Calculated properties

CH$_2$OH adsorbed on the Ru(0001) surface precovered with 2.9 × 10^14 CH$_2$CHCH$_2$/cm², 1.02 nm² surface supercell | rev-vdW-DF2 | shortest adsorbate-to-substrate C–Ru bond distance 2.13 Å | shortest adsorbate-to-substrate O–Ru bond distance 2.29 Å | longest carbon-hydrogen bond length in the adsorbate 1.15 Å | intramolecular C–O bond length of the adsorbed species 1.48 Å | intramolecular O–H bond length of the adsorbed species 0.99 Å
Ge-Si bond oxidation in an aqueous medium with ClO⁻ as the oxidant (SiGe represented by a Ge(SiH$_3$)$_3$-SiH$_3$ cluster), microsolvated by 3 additional waters, etchant at 1 mol L⁻¹, alternative to the lowest-energy path found, oxidation in a single step | ωB97M-V/SMD//B3LYP-D4 (remark: this method missed its lab check; only the oxidant's O transfer was searched, and its Cl transfer may be much faster; ωB97M-V's barriers for Ge and SiGe are far above those from measured etch rates) | maximum Gibbs energy rise from the reactants or any minimum to a later transition state at 25 °C 54.1 kJ mol⁻¹
reaction cyclo[CCHCHCHCH]* → cyclo[CCCHCHCH]* + H* on Al-terminated D023-ZrAl$_3$(110) | harmonic transition-state theory on optB88-vdW//rev-vdW-DF2 (remark: the same calculation in rev-vdW-DF2 missed its lab check on barriers) | log10 of the rate constant of the forward reaction in s⁻¹ at 200 °C 2.9 | log10 of the rate constant of the forward reaction in s⁻¹ at 300 °C 4.6 | log10 of the rate constant of the forward reaction in s⁻¹ at 400 °C 5.8 | log10 of the reverse rate constant in s⁻¹ at 300 °C, per site at unit coverages 4.2
bare (111)-oriented Cu, band of the antisymmetric Mo-Cl stretch of Cl bonded to Cu and Mo (one mode per cell) at the reacting site after the step MoO2Cl2 → MoOCl2* + O*, 0.9 nm² supercell | rev-vdW-DF2 (remark: not checked against measurements; the product may have lower forms) | infrared intensity I$_⊥$ (per cell, field perpendicular to the surface plane) 0.0 km/mol